Simulation summary

## hydroxylated α-Al2O3(0001) surface with 15.3 bridging OH groups per nm², F atom (bonded to 2 Al of the surface) of reacted PF5 (split into F4HOP (with OH from the slab, with no bond to the surface) and F (on Al)), adsorbate coverage of 0.73 per nm²
r2SCAN ΔSCF on r2SCAN+rVV10 geometries results
remark: its lab check passed, but had no case like this; other products may be lower
core-level F 1s binding energy (from the vacuum level of the adsorbate-free surface, calibrated to one measured line): 689.50 eV